Simulation summary

- ordered SrSe$_{0.6}$S$_{0.2}$Te$_{0.2}$ [Cm, No. 8]: HSE06 theoretical band gap 2.9 eV
- VTaCB [P$\bar{6}$m2, No. 187]: MACE-MPA-0 (machine-learned potential) ΔE$_{f}$ -0.2 eV/atom
- HfTi$_{2}$SiC$_{4}$ [P3m1, No. 156]: PBEsol bulk modulus B$_{0}$ 172 GPa
- ordered PbHf$_{0.5}$Zr$_{0.5}$O$_{3}$ [P1, No. 1]: MS0 hole effective mass (harmonic mean over directions) 0.730 m0
- MgZn2S3 [P31m]: r²SCAN (remark: without LO-TO splitting) maximum zone-center phonon frequency (no LO-TO splitting) 373 cm^-1
- Ba$_{3}$Sr$_{3}$P$_{3}$ICl$_{2}$ [Cm, No. 8], (001) plane strained biaxially by -3.6%, remaining dimensions unchanged: HSE06 theoretical direct gap E$_{g}$,dir 1.946 eV, strain energy 22.90 meV atom⁻¹, direction-averaged in-plane stress σ$_{ip}$ (positive for tension) -3.154 GPa
- B$_{5}$N$_{4}$P [Imm2, No. 44]: r²SCAN V/N 7 Å3/atom
- CaMg$_{2}$Se$_{3}$ [Immm, No. 71], lattice fixed to that of CaMg$_{2}$S$_{3}$: HSE06 theoretical direct gap E$_{g}$,dir 3.738 eV